Simulation summary

Calculations on a Zr atom (bonded to 3 N and 5 C, and to N of the surface) of intact adsorbed ZrCp(NMe2)3 on clean cubic TaN(100) in a distorted geometry (surface concentration Γ = 0.65 nm⁻²) with r2SCAN+rVV10 (remark: the thin slab distorts; the surface is metastable, as it has a lower form) yield a minimum bond distance r_min(Zr–N) of 2.19 Å, a longest Zr–N bond length of 2.40 Å, a minimum bond distance r_min(Zr–C) of 2.55 Å, a longest Zr–C bond length of 2.70 Å, a Zr–N bond length to the surface of 2.11 Å and a height z (z = 0 at the top heavy atom of the adsorbate-free surface) of 2.3 Å.